Calculated properties

1. amorphous-phase GeSe, reaction Ge-Ge + HCl → Ge-Cl + H-Ge of one molecule with one Ge-Ge bond, reaction at one typical bond 2.47 Å long, with 2 Se and 2 Ge around the attacked germanium and 2 Se and 2 Ge around the outgoing one, whose remaining bonds lie 91°, 102° and 151° from the reacting bond: r2SCAN+rVV10 (remark: this method missed its lab check on reaction energies; a learned potential made the glass) reaction energy (from the free gas and the empty glass, negative if favourable) 1.34 eV
2. reaction Al(CH3CH(CH2)CH3)(EtCp)* → Al(CH3CH(CH2)CH3)* + (EtCp)* on Al-terminated NiAl(100): rev-vdW-DF2 (remark: this method puts whole depositions too far uphill; an adsorbate's ring lies on the surface, and has nearly left its metal) reaction energy (each species adsorbed separately) -1.13 eV
3. amorphous-phase In2O3, reaction In-O + HCl → In-Cl + H-O of one molecule with one In-O bond, reaction at one typical 2.27 Å bond, where the attacked In has 5 O ligands and the departing O binds 4 In at 89°, 92° and 115° to that bond: rev-vdW-DF2 on r2SCAN+rVV10 geometries (remark: the same calculation in r2SCAN+rVV10 missed its lab check on reaction energies; a learned potential made the glass; other bonds change too; the search is unsure in glasses with a metal; the molecule falls apart with no barrier) reaction energy (from the free gas and the empty glass, negative if favourable) 1.46 eV
4. otherwise clean GaP(001)-2×4 with mixed dimers, reaction C2H5* + H* → C2H6(g) (recombinative desorption) at the two atoms of one dimer (Ga-C2H5 and P-H), 2.36 nm² cell: rev-vdW-DF2//r2SCAN+rVV10 (remark: not checked against measurements; the surface rearranged as it relaxed) reaction energy (to the separated products) 0.11 eV, reaction energy (to the adsorbed products, before desorption) -0.06 eV, desorption energy of the gaseous product 0.17 eV
5. O3* → O2* + O* on Ir(211) already carrying 1.8 × 10¹⁴ CH2CHCH2/cm², surface cell area 1.09 nm²: rev-vdW-DF2 (remark: not checked against measurements; a stray imaginary mode, so a lower structure may lie near; an adsorbed state may be short-lived; it may split as it lands) reaction energy (each species adsorbed separately) -2.83 eV
6. CH3Cl* → CH3* + Cl* on Al/Ru-terminated RuAl(110): RPBE//rev-vdW-DF2 (remark: not checked against measurements) reaction energy (each species adsorbed separately) -0.99 eV
7. SiF2I2* → SiF2I* + I* on the Ni/Si-terminated NiSi(010) surface (lattice parameters b < a < c): r2SCAN+rVV10//rev-vdW-DF2 (remark: not checked against measurements) reaction energy (each species adsorbed separately) -1.67 eV
8. elementary step MoOI4* + * → MoI4* + O* on Mo5Si3(110) with Si termination: RPBE//rev-vdW-DF2 (remark: this method puts whole depositions too far uphill) reaction energy (each species adsorbed separately) -0.36 eV
9. elementary step Ta(CH3O)4(NH)(ad) → Ta(CH3O)3(NH)(ad) + CH3O(ad) on ε-TaN(10-11) terminated by N atoms: r2SCAN+rVV10//rev-vdW-DF2 (remark: this method puts whole depositions too far uphill) reaction energy (each species adsorbed separately) -1.18 eV
10. otherwise H-covered InN(0001), reaction CH3* + H* → CH4(g) (recombinative desorption) at two neighbouring top atoms (In-CH3 and In-H), H on three top atoms in four, 1.30 nm² cell: rev-vdW-DF2//r2SCAN+rVV10 (remark: not checked against measurements; its electronic state is in doubt) reaction energy (to the adsorbed products, before desorption) -0.03 eV, desorption energy of the gaseous product 0.18 eV
11. *CH3CH2I → *C2H5 + *I on Rh(111) predosed with iodine to 5.0 atoms nm⁻², surface cell area 1.01 nm²: optB88-vdW//rev-vdW-DF2 (remark: not checked against measurements) reaction energy (each species adsorbed separately) -0.35 eV
12. otherwise adsorbate-free Ge(001)-(2×1), reaction GaCl2* → GaCl* + Cl* (decomposition of an adsorbed fragment; the group's Cl moves to a surface Ge atom that is two bonds from its site, and its Ga atom bonds to a surface Ge atom that is two bonds from its site) at the two atoms of one dimer (Ge-GaCl2 and Ge-Cl), 2.56 nm² surface cell: r2SCAN+rVV10 (remark: not checked against measurements) reaction energy (to the product, at the best site found) -0.28 eV
13. clean, fully strained Si0.75Ge0.25(001)-2×1, lattice-matched in plane to Si (strain −1.0%), reaction Bi (adatom) + Si (top layer) → Bi (top layer) + Si (adatom) (an adatom's exchange into the top layer), 2.36 nm² surface cell: RPBE//r2SCAN+rVV10 (remark: not checked against measurements; one random arrangement of the alloy) reaction energy 0.04 eV, reaction energy (to the product, at the best site found) -0.08 eV
14. elementary step AlHCl2* + * → AlCl2* + H* on Ni2Al3(10-11) with Al termination: r2SCAN+rVV10//rev-vdW-DF2 (remark: this method puts whole depositions too far uphill) reaction energy (each species adsorbed separately) 0.29 eV
15. the reaction O2* → 2 O* on Ru(0001) precovered with 2.9 PF3 per nm², 1.02 nm² cell: RPBE//rev-vdW-DF2 (remark: not checked against measurements; an adsorbed state may be short-lived) reaction energy (each species adsorbed separately) -3.44 eV
16. amorphous-phase ZrO2, reaction Zr-O + H2S → Zr-SH + H-O of one molecule with one Zr-O bond, at one 2.23 Å bond chosen for a low-lying TS, where the attacked Zr has 6 O neighbors and the leaving O has 4 Zr, at 96°, 100° and 121° to the bond: rev-vdW-DF2 on r2SCAN+rVV10 geometries (remark: the same calculation in r2SCAN+rVV10 missed its lab check on reaction energies; a learned potential made the glass; other bonds change too; the search is unsure in glasses with a metal; the attacked bond doesn't fully break) reaction energy (from the free gas and the empty glass, negative if favourable) 0.49 eV
17. reaction HCOOH* → HCO* + OH* on Mo(321) precovered with 2.4 (Cp) per nm², surface cell area 1.67 nm²: optB88-vdW//rev-vdW-DF2 (remark: not checked against measurements; the layer rearranges into a lower form than its reference; the layer has a lower arrangement that the search missed) reaction energy (each species adsorbed separately) -1.58 eV
18. the reaction Ti(CH3CH(CH3)O)* → Ti(CH3CH(CH2)O)* + H* on Si/Ti-terminated C54-TiSi2(131) (axes a < b < c): optB88-vdW//rev-vdW-DF2 (remark: this method puts whole depositions too far uphill) reaction energy (each species adsorbed separately) 0.35 eV
19. α-AlF3(01-12) at the pentacoordinated surface site, ligand transfer F* + AlCl(CH3)2 → Cl* + AlF(CH3)2, which hands Cl to a top Al atom (originally bonded to 5 F; already with 2 Cl in place of as many F), 1.92 nm² surface cell: HSE06-D3(BJ)//r2SCAN+rVV10 (remark: not checked against measurements; other bonds change too; the ligand ends on another atom) reaction energy (from the separated reactants to the separated products) 0.60 eV, desorption energy of the gaseous product 1.38 eV
20. amorphous SiOCN with 11 at.% H (Si40O40N18C10H14 model), reaction Si-C + HCl → Si-Cl + H-C of one molecule with one Si-C bond, lowest identified by screening such bonds: rev-vdW-DF2 on r2SCAN+rVV10 geometries (remark: the same calculation in r2SCAN+rVV10 missed its lab check on reaction energies; the glass is a bond-switching model) reaction energy (from the free gas and the empty glass, negative if favourable) -2.26 eV
21. conversion of adsorbed Hf(NH3)I2 to adsorbed Hf(NH2)(HI)I on the Hf/N-terminated HfN(100) surface: r2SCAN+rVV10//rev-vdW-DF2 (remark: this method puts whole depositions too far uphill) reaction energy (each species adsorbed separately) 1.43 eV
22. a-Si2N2O (1.7 NH2 nm⁻², 3.4 OH nm⁻², 3.4 NH nm⁻²), etch step (*NH)2(*O)Si(OH) + H2O(g) + H2O(g) → (*NH)2Si(OH)2 + *OH + H2O(g) (H2O breaking the Si-O back bond, with a second H2O as the proton's relay), central Si with r(Si–O) = 1.62, 1.66 Å and r(Si–N) = 1.70, 1.73 Å before reaction, scissile bond 1.66 Å, A_cell = 1.18 nm²: RPBE//r2SCAN+rVV10 (remark: not checked against measurements; its edge-sharing tetrahedra may be unusually reactive; one patch of a glass that a learned potential made; one site of one small amorphous model; the surface is metastable, as it has a lower form) reaction energy (from the separated reactants to the separated products) -0.11 eV, reaction energy (from the separated reactants to the adsorbed products, before desorption) -0.22 eV, desorption energy of the gaseous product 0.11 eV
23. surface reaction MoOBr_ads → MoO_ads + Br_ads on tetragonal MoSi2(110) terminated by both Mo and Si atoms: optB88-vdW//rev-vdW-DF2 (remark: this method puts whole depositions too far uphill) reaction energy (each species adsorbed separately) 1.20 eV
24. β-phase Ga2O3(010) surface after hydroxylation, with areal densities of 5.8 nm⁻² for terminal OH and 5.8 nm⁻² for bridging OH, reaction O-H* + Sn(OMe)4 → O-Sn(OMe)3* + MeOH (first ligand exchange), 1.37 nm² surface cell: rev-vdW-DF2//r2SCAN+rVV10 (remark: not checked against measurements) reaction energy (from the separated reactants to the separated products) -0.65 eV, reaction energy (from the separated reactants to the separated products, at the best site found) -2.43 eV, reaction energy (from the separated reactants to the adsorbed products, before desorption) -1.92 eV, desorption energy of the gaseous product 1.27 eV
25. reaction cyclo[CCHCHCHCH]* → CHCHCHCHC* on Al/Cu-terminated θ-CuAl2(101): rev-vdW-DF2 (remark: not checked against measurements) reaction energy (each species adsorbed separately) 0.63 eV
26. the reaction Mo(NH)(PF3)* → Mo(PF3)* + NH* on Mo/N-terminated β-Mo2N(001): optB88-vdW//rev-vdW-DF2 (remark: this method puts whole depositions too far uphill) reaction energy (each species adsorbed separately) 0.34 eV
27. α-Al2O3(0001) covered by 5.1 terminal F and 5.1 bridging F atoms per nm², etch step *AlF2 + *O + HF(g) + H2O(g) → *AlF2-F + *O-H + H2O(g) (HF splitting its H-F bond over AlF2 and O, with H2O as the proton's relay), 1.37 nm² surface cell: HSE06-D3(BJ)//r2SCAN+rVV10 (remark: not checked against measurements; other bonds change too; the product isn't quite the equation's) reaction energy (from the separated reactants to the separated products) -0.27 eV, reaction energy (from the separated reactants to the adsorbed products, before desorption) -1.36 eV
28. bare anatase TiO2(001), etch step *Ti + *OH + HBr(g) → *Ti-Br + H2O(g) (HBr turning OH into H2O; once the site has reacted with 1 HBr), 1.28 nm² cell: RPBE//r2SCAN+rVV10 (remark: not checked against measurements; the surface is metastable, as it has a lower form) reaction energy (from the separated reactants to the separated products) 0.06 eV
29. bare Pt(111) facet, reaction InMe3 → InMe2* + Me* (dissociative adsorption), 1.07 nm² surface cell: r2SCAN+rVV10 (remark: not checked against measurements; its electronic state is in doubt) reaction energy (from the separated reactants to the product) -3.17 eV
30. BPSG with an atomic ratio B:P:Si = 3:2:14 (modeled as Si28B6P4O75), reaction Si-O + HCl → Si-Cl + H-O of one molecule with one Si-O bond, representative scissile bond of 1.6 Å, attacked Si center 4-fold coordinated by O, departing O 2-fold by Si with a bond angle of 138°: r2SCAN on r2SCAN+rVV10 geometries (remark: the same calculation in r2SCAN+rVV10 missed its lab check on reaction energies; the glass is a bond-switching model; the attacked bond doesn't fully break) reaction energy (from the free gas and the empty glass, negative if favourable) 1.52 eV
31. amorphous-phase Al2SiO5, reaction Si-O + HCl → Si-Cl + H-O of one molecule with one Si-O bond, at one 1.61 Å bond selected for low product energy, attacked Si coordinated by 4 O, leaving O by 1 Si and 1 Al, Si–O–Al angle 113°: PBE0-D3(BJ) on r2SCAN+rVV10 geometries (remark: the same calculation in r2SCAN+rVV10 missed its lab check on reaction energies; a learned potential made the glass; other bonds change too; the search is unsure in glasses with a metal; the molecule splits at another bond first) reaction energy (from the free gas and the empty glass, negative if favourable) -0.04 eV
32. clean GaN(10-10), strained by −1.5% in its plane, reaction NH3(g) → NH2* + H* (dissociative adsorption; NH2 goes to the Ga atom and H to the N atom) at two bonded surface atoms (bare Ga and bare N), 1.28 nm² cell: ωB97M-V//r2SCAN+rVV10 (remark: not checked against measurements; a state may be no true minimum) reaction energy (from the separated reactants to the product) -2.05 eV